Calculated properties

We ran LDA on Ti10CuSb5 in C2, monoclinic and found that its mean density of states in a window of roughly ±0.4 eV centred on EF is 1.000 states/eV per atom.
We ran r2SCAN on a Pb_Ge center in LaRh6Ge3As in P-6m2, hexagonal (1 of 9 replaced) and found that its mean density of states in a window of roughly ±0.4 eV centred on EF is 0.388 states/eV per atom.